When C4H3KN2O4 (C2/c) is calculated with HSE06, the calculated least direct gap is 4.12 eV and the calculated band gap with spin-orbit coupling is 4.08 eV. We ran HSE06 on K3GdSb2O6 (P-3m1) and found that its calculated least direct gap is 4.23 eV and its calculated band gap with spin-orbit coupling is 3.77 eV. We ran GW (G0W0@r²SCAN) on W2TeSe3 (P3m1) and found that its calculated least direct gap is 1.40 eV, its quasiparticle weight at valence top is 0.76, its quasiparticle weight at conduction bottom is 0.75, its calculated band gap with spin-orbit coupling is 1.15 eV and its calculated least direct gap with spin-orbit coupling is 1.15 eV. When Rb2ZnSnTe4 (I-42m) is calculated with r²SCAN+rVV10, the calculated least direct gap is 1.33 eV and the calculated band gap with spin-orbit coupling is 0.78 eV. We ran HSE06 on Rb2KAl3F12 (R-3m) and found that its calculated least direct gap is 9.28 eV and its calculated band gap with spin-orbit coupling is 9.22 eV. When Cs3SrPu2O9 (Cm) is calculated with r²SCAN+U, the calculated least direct gap is 1.16 eV and the calculated band gap with spin-orbit coupling is 0.89 eV. When K3NaCu2P2 (Pm) is calculated with HSE06, the calculated least direct gap is 1.95 eV and the calculated band gap with spin-orbit coupling is 1.67 eV. When RaV2(P2O7)2 (P-1) is calculated with HSE06, the calculated least direct gap is 3.26 eV and the calculated band gap with spin-orbit coupling is 3.22 eV. When ScUCl6 (C2/m) is calculated with HSE06, the calculated least direct gap is 2.00 eV. When B2S3 (Cc) is calculated with HSE06, the calculated least direct gap is 3.30 eV and the calculated band gap with spin-orbit coupling is 3.01 eV. As measured, B2S3 (phase not stated) has a band gap of 3.7 eV. When MgNiGeO4 (Imma) is calculated with HSE06, the calculated least direct gap is 4.17 eV. We ran r²SCAN+rVV10 on LiSO3F (C2/m) and found that its calculated least direct gap is 6.83 eV. When RaCrS2 (P4/nmm) is calculated with HSE06, the calculated least direct gap is 1.16 eV. We ran GW (G0W0@r²SCAN) on Sr2CaBN3 (P4/mmm) and found that its calculated least direct gap is 2.03 eV, its quasiparticle weight at valence top is 0.74, its quasiparticle weight at conduction bottom is 0.81, its calculated band gap with spin-orbit coupling is 2.01 eV and its calculated least direct gap with spin-orbit coupling is 2.02 eV. When Ag3At2Cl (Imm2) is calculated with HSE06, the calculated least direct gap is 1.76 eV, the calculated band gap with spin-orbit coupling is 0.71 eV and the calculated least direct gap with spin-orbit coupling is 1.13 eV. We ran HSE06 on MoH2Br6 (P-1) and found that its calculated least direct gap is 0.57 eV. We ran r²SCAN+rVV10 on Rb4H3Cl (Cmmm) and found that its calculated least direct gap is 3.59 eV. When BaCuP (P-6m2) is calculated with HSE06, the calculated least direct gap is 1.25 eV and the calculated band gap with spin-orbit coupling is 0.54 eV. We ran HSE06 on YbAs2O6 (P-31m) and found that its calculated least direct gap is 0.42 eV. When Rb2Li3GaS4 (Ibam) is calculated with HSE06, the calculated least direct gap is 4.40 eV and the calculated band gap with spin-orbit coupling is 4.25 eV. We ran HSE06 on K3Sr3AlP4 (P63mc) and found that its calculated least direct gap is 1.81 eV and its calculated band gap with spin-orbit coupling is 1.80 eV. When CuGa2SeS3 (P1) is calculated with HSE06, the calculated least direct gap is 0.73 eV. When AcMnAsO6 (P312) is calculated with HSE06, the calculated least direct gap is 4.33 eV and the calculated band gap with spin-orbit coupling is 4.23 eV. When Pb3V2O8 (R-3m) is calculated with HSE06, the calculated least direct gap is 4.35 eV, the calculated band gap with spin-orbit coupling is 4.01 eV and the calculated least direct gap with spin-orbit coupling is 4.06 eV.